Computed values

Task: estimate the r2SCAN+D4 result for Yb2Te5O13 [P-1].
Answer: density 6.64 g/cm³ and energy above competing phases -3 meV/atom

Q: What does r2SCAN give for Fe4Al3 [C2/m]?
A: The density is 5.79 g/cm³ and the cohesive energy is 4.34 eV/atom.

Task: estimate the HSE06+D3 result for Zr3Te2S4 [P3m1, trigonal].
Answer: density 5.16 g/cm³ and energy above competing phases 40 meV/atom

Task: estimate the r2SCAN result for Be2RhNi [Fm-3m, cubic].
Answer: density 7.72 g/cm³, energy above competing phases -18 meV/atom and states at Fermi level 0.27 per eV per atom